First-principles data

[HSE06 on r²SCAN geometries] InGaZnO4 (amorphous, low density, 5.24 g/cm³), Zn atom (bonded to 4 O; 3.70 Å from the defect) at interstitial H (charge -1; as H on metal; nearest metals Zn at 1.7 Å, Zn at 1.8 Å, In at 3.1 Å, In at 3.4 Å and Zn at 3.7 Å) (remark: such values missed their lab check; a learned potential made the glass; the structure isn't a minimum in HSE06; usually not the lowest form at this charge; includes a lasting rearrangement of the glass): quadrupole coupling C_Q of ⁶⁷Zn = 26.6 MHz
[HSE06-D3(BJ)//r²SCAN+rVV10] α-cristobalite SiO2(101) with 4.9 Q3 silanols (single Si-OH) per nm², reaction O-SiMe2(NMe2)* + H2O + H2O → O-SiMe2(OH)* + HNMe2 + H2O (co-reactant's ligand exchange; following O-H* + SiMe2(NMe2)2 → O-SiMe2(NMe2)* + HNMe2; the grafted Si is bonded to one O of the surface), lateral cell area of 1.63 nm² (remark: not checked against measurements): co-adsorption energy of both molecules before reaction (negative if bound) = -0.77 eV, reaction energy (from the separated reactants to the separated products) = -0.28 eV, reaction energy (from the separated reactants to the separated products, at the best site found) = -0.44 eV, reaction energy (from the separated reactants to the adsorbed products, before desorption) = -1.23 eV, desorption energy of both gaseous products = 0.94 eV